- alpha-Ga2O3 (R-3c), S on O's site, neutral, 1e20 defects/cm³: HSE06 (partly with r2SCAN force constants) + T-matrix and Boltzmann transport (remark: the same calculation in r2SCAN missed its lab check) average phonon-defect relaxation rate 1/τ at 1.5 THz, mass mismatch only 0.012 ns⁻¹, average phonon-defect relaxation rate 1/τ at 2 THz, mass mismatch only 0.037 ns⁻¹, average phonon-defect relaxation rate 1/τ at 3 THz, mass mismatch only 0.18 ns⁻¹, average phonon-defect relaxation rate 1/τ at 4 THz, mass mismatch only 0.40 ns⁻¹, average phonon-defect relaxation rate 1/τ at 6 THz, mass mismatch only 0.49 ns⁻¹, average phonon-defect relaxation rate 1/τ at 8 THz, mass mismatch only 13 ns⁻¹